Computed values

[r2SCAN on HSE06 geometries] wurtzite GaN in P63mc, Al on Ga's site next to F on N's site, charge +1, spin 1/2, about Cs symmetry, nucleus: Ga with 3 N at 1.94 Å, with the most spin (remark: this charge is never the stable one; the isotropic part lacks core polarization; in a test radical the isotropic part was over 25% off the all-electron value): A_iso(⁶⁹Ga) = 1580 MHz, b(⁶⁹Ga) (axial hf term, A∥ = a + 2b) = 80.0 MHz
[PBEsol on HSE06 geometries] monoclinic gallium(III) oxide, complex formed by an indium-for-gallium substitution and a calcium-for-gallium substitution, charge +1, spin 1, on the Ga site with 6 O at a mean 2.00 Å and the Ga site with 6 O at a mean 2.00 Å, about C1 symmetry, nucleus: Ga with 4 O at 1.80 to 1.91 Å, 1.91 Å from the atom with the most spin (remark: the isotropic part lacks core polarization): A_iso(⁶⁹Ga) = -29.7 MHz, b(⁶⁹Ga) (axial hf term, A∥ = a + 2b) = 0.83 MHz